DFT results

| Compound | Case | Functional | Remark | Result |
|---|---|---|---|---|
| clean W(110) surface | reaction MoOCl4 → MoOCl3* + Cl* at a full inhibitor layer of butylphosphonic acid (bound by BuPO3H2 → PC4H10O3* + ½ H2; 5.4 per nm²), 1.48 nm² cell | rev-vdW-DF2//r²SCAN+rVV10 | not checked against measurements; includes a rearrangement of the surface; the inhibitors move aside, over an unknown barrier | reaction energy (from the separated reactants to the adsorbed products) -0.98 eV |
| clean Ru(0001) surface | reaction [C2H5O]* + Ru(tmm)(CO)3 → [C2H5O]Ru(tmm)(CO)2* + CO (Ru(tmm)(CO)3 = tricarbonyl(trimethylenemethane)ruthenium) at a full inhibitor layer of ethanol (bound by EtOH → C2H5O* + ½ H2; 5.7 per nm²), less one molecule per cell,, 1.57 nm² cell | optB88-vdW//r²SCAN+rVV10 | not checked against measurements | reaction energy (from the separated reactants to the adsorbed products) -0.75 eV; reaction energy (from the separated reactants to the separated products) -0.40 eV |
| bare Si(100), with buckled dimers (p(2×2)) | reaction AlMe3 → AlMe2* + Me* (dissociative adsorption), 1.18 nm² cell | HSE06-D3(BJ)//r²SCAN+rVV10 | not checked against measurements | reaction energy (from the separated reactants to the product) -2.85 eV; reaction energy (from the separated reactants to the product, at the best site found) -2.89 eV |
| NH$_{2}$NH* → NH$_{2}$* + NH* on Mo(111) | - | rev-vdW-DF2 | not checked against measurements | reaction energy (each species adsorbed separately) -1.98 eV |
| dissociation of adsorbed OH into adsorbed H and O on Rh(211) | - | rev-vdW-DF2 | not checked against measurements | reaction energy (each species adsorbed separately) 0.11 eV |
| bond cleavage in SiClOH* yielding OH* and SiCl* on a hexagonal MoSi$_{2}$(10-11) surface terminated by Si atoms | - | r²SCAN+rVV10//rev-vdW-DF2 | not checked against measurements | reaction energy (each species adsorbed separately) -0.29 eV |
| the reaction CH3N(CH2)CH3* → N(CH3)2* + CH2* on Al-terminated Al3Ta(110) | - | r²SCAN+rVV10//rev-vdW-DF2 | not checked against measurements | reaction energy (each species adsorbed separately) -0.33 eV |
| decomposition of CH$_{2}$N* into CH$_{2}$* and N* over Si/Ti-terminated TiSi$_{2}$(131) in the C54 phase (lattice constants ordered a < b < c) | - | rev-vdW-DF2 | not checked against measurements | reaction energy (each species adsorbed separately) -0.56 eV |
| a-Al$_{2}$O$_{3}$ slab with 7.2 surface OH per nm² | reaction O-H* + Mo(PhEt)2 → O-Mo(PhEt)(PhEt·H)* (Mo(PhEt)2 = bis(ethylbenzene)molybdenum) at a full inhibitor layer of acetylacetone (enol) (bound by Hacac + OH* → C5H7O2* + H2O; 3.6 per nm²), less one molecule per cell,, 1.11 nm² cell | optB88-vdW//r²SCAN+rVV10 | not checked against measurements; one patch of a glass that a learned potential made; the slab has a lower form | reaction energy (from the separated reactants to the adsorbed products) 0.95 eV |
| clean Si(001)-2×1, strained by −3.0% in its plane, with its top layer of Sb | reaction 2 Sb (top layer) → Sb2(g) + a dimer vacancy (desorption of a group V dimer) at the two atoms of one dimer (bare Sb and bare Sb), 2.22 nm² cell | r²SCAN+rVV10 | not checked against measurements; for the first to leave a perfect terrace | reaction energy (to the separated products) 3.66 eV; reaction energy (to the adsorbed products, before desorption) 2.83 eV; desorption energy of the gaseous product 0.83 eV |
| a-SiO$_{2}$ with Si-CH$_{3}$ species at an areal density of 4.1 nm⁻² | etch step (*O)3Si(CH3) + HF(g) + NH3(g) → (*O)2SiF(CH3) + *OH + NH3(g) (HF breaking the Si-O back bond, with NH3 as the proton's relay), at the Si that starts bonded to O at 1.61, O at 1.64, O at 1.66 and C at 1.84 Å, whose 1.66 Å bond breaks, 1.45 nm² cell | rev-vdW-DF2//r²SCAN+rVV10 | not checked against measurements; may include the release of crowding strain; one patch of a glass that a learned potential made; one site of one small amorphous model | reaction energy (from the separated reactants to the separated products) -1.59 eV; reaction energy (from the separated reactants to the adsorbed products, before desorption) -2.34 eV |
| hydroxylated monoclinic ZrO2(-111), with 4.5 bridging OH per nm² | reaction O-H* + MoO2Cl2 → O-MoO2Cl* + HCl at a full inhibitor layer of butanal (bound by butanal + H* → C4H9O*; 3.0 per nm²), 1.33 nm² cell | optB88-vdW//r²SCAN+rVV10 | not checked against measurements; other bonds change too | reaction energy (from the separated reactants to the separated products) -0.80 eV |
| decomposition of adsorbed Al(CH$_{3}$CH(CH$_{2}$)CH$_{3}$)Cl to adsorbed AlCl and CH$_{3}$CH(CH$_{2}$)CH$_{3}$ on the Al/Rh termination of RhAl(110) | - | RPBE//rev-vdW-DF2 | this method puts whole depositions too far uphill | reaction energy (each species adsorbed separately) 0.11 eV |
| the reaction HMe-amd* → Me-amd* + H* on Al-terminated θ-CuAl2(001) | HMe-amd: N,N'-dimethylacetamidine, Me-amd: N,N'-dimethylacetamidinate | r²SCAN+rVV10//rev-vdW-DF2 | not checked against measurements | reaction energy (each species adsorbed separately) 0.00 eV |
| amorphous Si$_{44}$O$_{66}$ cell representing SiOₓ at x = 1.5 | reaction Si-Si + H2O → Si-OH + H-Si of one molecule with one Si-Si bond, mean over 2 typical bonds | rev-vdW-DF2 on r²SCAN+rVV10 geometries | the same calculation in r2SCAN+rVV10 missed its lab check on reaction energies; the glass is a bond-switching model; many such bonds gave no path | reaction energy (from the free gas and the empty glass, negative if favourable) -0.30 eV |
| *Al(CH$_{3}$CH(CH$_{2}$)CH$_{3}$)2(Me-amd) → *Al(CH$_{3}$CH(CH$_{2}$)CH$_{3}$)2 + *Me-amd over NiAl(110) (Al/Ni-terminated) | Me-amd: N,N'-dimethylacetamidinate | r²SCAN+rVV10//rev-vdW-DF2 | this method puts whole depositions too far uphill | reaction energy (each species adsorbed separately) -0.05 eV |
| amorphous Si3N4 with 4.3 NH2 and 4.3 NH per nm², carrying the product of Mo(C6H6)2 → Mo(C6H6)* + C6H6 | reaction Mo(C6H6)* + H2 → MoH(C6H6)* + H* (with that H on an atom that held the fragment, with further changes of bonds), 1.16 nm² cell | HSE06-D3(BJ)//r²SCAN+rVV10 | not checked against measurements; its edge-sharing tetrahedra may be unusually reactive; one patch of a glass that a learned potential made; other bonds change too; the precursor's own reaction is doubtful; the slab has a lower form | reaction energy (from the separated reactants to the adsorbed products) 0.02 eV |
| C$_{2}$H$_{2}$(a) → CHC(a) + H(a) on the Cu(111) facet | - | RPBE//rev-vdW-DF2 | not checked against measurements | reaction energy (each species adsorbed separately) 0.69 eV |
| amorphous ZrSiO4 | reaction Zr-O + H2O → Zr-OH + H-O of one molecule with one Zr-O bond, at one 2.02 Å bond picked for a low product, with the attacked Zr bonded to 6 O, and the leaving O to 3 Zr at angles of 92° and 159° to the bond | r²SCAN on r²SCAN+rVV10 geometries | the same calculation in r2SCAN+rVV10 missed its lab check on reaction energies; a learned potential made the glass; other bonds change too; the search is unsure in glasses with a metal; the attacked bond doesn't fully break | reaction energy (from the free gas and the empty glass, negative if favourable) -1.30 eV |
| reaction Ir(acac)(CO)2* → Ir(CH3C(O)CC(CH3)O)(CO)2* + H* on Ir(111) | acac: acetylacetonate | rev-vdW-DF2 | this method puts whole depositions too far uphill | reaction energy (each species adsorbed separately) -0.22 eV |
| loss of one H atom from adsorbed CH$_{3}$N(C)CH$_{2}$CH to the Al/Co-terminated CoAl(110) surface, leaving CH$_{3}$N(C)CH$_{2}$C* and H* | - | RPBE//rev-vdW-DF2 | not checked against measurements; the program warned about an electronic state | reaction energy (each species adsorbed separately) -0.65 eV |
| otherwise H-covered (0001) surface of 4H-SiC | reaction BH2* → BH* + H* (decomposition of an adsorbed fragment; the group's H moves to a surface Si atom that is two bonds from its site) at two neighbouring top atoms (Si-BH2 and bare Si), 0.98 nm² cell | rev-vdW-DF2//r²SCAN+rVV10 | not checked against measurements | reaction energy 0.53 eV |
| Ge(001) 2×1 surface without co-adsorbates | reaction Cl* + H* → HCl(g) (recombinative desorption) at the two atoms of one dimer (Ge-Cl and Si-H), 2.56 nm² cell | RPBE//r²SCAN+rVV10 | not checked against measurements | reaction energy (to the separated products) 1.65 eV; reaction energy (to the adsorbed products, before desorption) 1.79 eV; desorption energy of the gaseous product -0.15 eV |